- CdZn5O6 (R3), V_O^0 (site 2 of 4), 24-atom cell, chemical potentials of the pure elements: SevenNet-l3i5 (machine-learned potential) E_f 3.38 eV
- HfZrTiN3 (Imm2), (010) surface, 4.5 Å film: GGA-PBE density of states within about 0.2 eV of the Fermi energy 0.507 states/eV per atom
- rock-salt ZnO (Fm-3m), (001)-oriented surface, d_slab = 19.2 Å: HSE06@PBE calculated minimum vertical band gap 3.801 eV [experiment: bulk ZnO (P63mc): band gap 3.44 eV (0 K)]
- Ge3Si2C3 (P3m1), V_Ge^0 (site 2 of 3), 32-atom supercell: GFN1-xTB (tight binding) density of states within about 0.4 eV of the Fermi energy 0.175 states/eV per atom
- CaBe2Ge2 (P4/nmm), Be_Ge^0 (4-fold site), 30-atom supercell: optB88-vdW density of states within about 0.4 eV of the Fermi energy 0.185 states/eV per atom
- NaNO2 (Imm2), (010)-oriented surface, d_slab = 8.1 Å: r²SCAN ionisation energy 6.54 eV
- BaCO3 (Pnma), (001) surface, 13.3 Å film: DFT-LDA CBM depth below vacuum 0.74 eV
- NbWSi4 (P21/m), (010) surface, 4.6 Å film: GGA-PBEsol mean NN distance 2.538 Å, film thickness t from the outermost nuclear positions 2.721 Å, minimum nearest-neighbour distance 2.515 Å
- ZrRuP (P31m), Cu_Ru, 1 out of 9: r²SCAN (remark: doubtful: it includes the strain energy of another functional's geometry) substitution energy E_sub 0.92 eV
- AuTlI4 (P2_1/c), freestanding sheet, 2 monolayers: GGA-PBEsol CBM depth below vacuum 5.54 eV
- Zr3TiC4 (Pm-3m), neutral Ti-on-Zr antisite, 32-atom cell, from the pure elements: GGA-PBEsol E_f 0.34 eV
- Pt7Au (Fm-3m), Ag_Pt (next to 12 Pt), 1 out of 28: GGA-PBEsol a 7.880 Å, avg. dopant–NN distance (12 neighbors) 2.795 Å, per-atom volume change ΔV/V0 0.273 %
- PdNiSi2 (Pmn2_1), (100)-oriented surface, d_slab = 6.8 Å: r²SCAN work function Φ 4.67 eV
- ZnTe (F-43m): PET-MAD-S 1.6 (machine-learned potential) formation energy from the elements -0.60 eV atom⁻¹ [experiment: formation enthalpy -30 kcal/mol (298 K)]
- Cd3Hg2ZnTe6 (P3m1): DFT-LDA (remark: doubtful: it includes the strain energy of another functional's geometry) formation energy from the elements -0.24 eV atom⁻¹
- Ta2O5 (Cmmm), (010)-oriented surface, d_slab = 6.6 Å: MACE-MPA-0 (machine-learned potential) surface energy 0.70 J/m²